We ran r²SCAN on K2Na2O6Os (C2/m) and found that its energy separation between the two highest valence bands is 0.08 eV. We ran r²SCAN on BiIn2O6Sc (R3) and found that its energy separation between the two highest valence bands is 1.03 eV. We ran r²SCAN on GaHO5S (C2/c) and found that its energy separation between the two highest valence bands is 0.15 eV. When C17H12N2 (P-1) is calculated with r2SCAN+rVV10, the energy separation between the two highest valence bands is 0.03 eV. We ran r2SCAN+rVV10 on FGe2NSr6 (Fm-3m) and found that its energy separation between the two highest valence bands is 0.00 eV. We ran r2SCAN+rVV10 on As2PtS6Tl2 (P-3) and found that its energy separation between the two highest valence bands is 0.41 eV. We ran r²SCAN on F4LiTl3 (Pmn21) and found that its energy separation between the two highest valence bands is 0.09 eV. When Br8GePbSn2 (P2/m) is calculated with r2SCAN+rVV10, the energy separation between the two highest valence bands is 0.37 eV. When Li2S4U (Imma) is calculated with r²SCAN, the energy separation between the two highest valence bands is 0.00 eV. When O6Se2Si (P21/c) is calculated with r²SCAN, the energy separation between the two highest valence bands is 0.00 eV. We ran r2SCAN+rVV10 on Al2BaSe2Te2 (Cccm) and found that its energy separation between the two highest valence bands is 0.00 eV. We ran r2SCAN+rVV10 on Hg2InRbTe4 (I222) and found that its energy separation between the two highest valence bands is 0.04 eV. We ran r²SCAN on Nb2Ir2InBi (I-42d) and found that its energy separation between the two highest valence bands is 0.00 eV. We ran r²SCAN on Rb3Sr3IO8 (R-3m) and found that its energy separation between the two highest valence bands is 0.00 eV. When CsBaVS4 (P21/m) is calculated with r2SCAN+rVV10, the energy separation between the two highest valence bands is 0.07 eV. When YBiV2O8 (I-4m2) is calculated with r²SCAN, the energy separation between the two highest valence bands is 0.59 eV. We ran r²SCAN on GaPO4 (I-4) and found that its energy separation between the two highest valence bands is 0.01 eV. When CsDyTe3Zn (Cmcm) is calculated with r2SCAN+rVV10, the energy separation between the two highest valence bands is 0.11 eV. When BaP6Pt4 (C2/c) is calculated with r²SCAN, the energy separation between the two highest valence bands is 0.21 eV. We ran r2SCAN+rVV10 on C10H10N4O2 (P-1) and found that its energy separation between the two highest valence bands is 0.02 eV. When CdHo2S4 spinel is calculated with r2SCAN+rVV10, the energy separation between the two highest valence bands is 0.00 eV. When Li3LaI6 (C2) is calculated with r2SCAN+rVV10, the energy separation between the two highest valence bands is 0.00 eV. We ran r²SCAN on Rb2LuSi4O10F (P21/m) and found that its energy separation between the two highest valence bands is 0.00 eV. We ran r²SCAN on HfN2Sr (P4/nmm) and found that its energy separation between the two highest valence bands is 0.00 eV. We ran r²SCAN on Ag2AsInS4 (P1) and found that its energy separation between the two highest valence bands is 0.27 eV. When MgO4PRb (Pna21) is calculated with r²SCAN, the energy separation between the two highest valence bands is 0.00 eV. When FO3SbSe (P21/m) is calculated with r2SCAN+rVV10, the energy separation between the two highest valence bands is 0.00 eV. We ran r2SCAN+rVV10 on Ag2DyTbTe4 (Cmm2) and found that its energy separation between the two highest valence bands is 0.14 eV. We ran r²SCAN on Ag2S2SeTe (Cc) and found that its energy separation between the two highest valence bands is 0.18 eV. When GeTe4Zn2 (I-42m) is calculated with r2SCAN+rVV10, the energy separation between the two highest valence bands is 0.00 eV. When CsO6SV (Pbcm) is calculated with r²SCAN, the energy separation between the two highest valence bands is 0.00 eV. We ran r²SCAN on GaS (Pnnm) and found that its energy separation between the two highest valence bands is 0.28 eV.